Calculated properties

## Sc$_3$RuRh$_2$Ga$_3$ [P-62m]
PET-OMAD-S (machine-learned potential) results
lowest optical phonon frequency at Γ (imaginary shown as negative): 93.31 cm^-1

## MnCo [Pmma]
optB88-vdW results
lowest optical phonon frequency at Γ (imaginary shown as negative): 137.8 cm^-1

## TaNbSi2C4 [P3m1], -4.5% biaxial strain in the (10-10) plane, other dimensions held
PET-OMat-S (machine-learned potential) results
lowest optical phonon frequency at Γ (imaginary shown as negative): 30.53 cm^-1

## Ag$_5$Pt [Cmmm], lattice parameters set to Rh$_5$Pt values
DFT (PBEsol) results
lowest optical phonon frequency at Γ (imaginary shown as negative): 140.1 cm^-1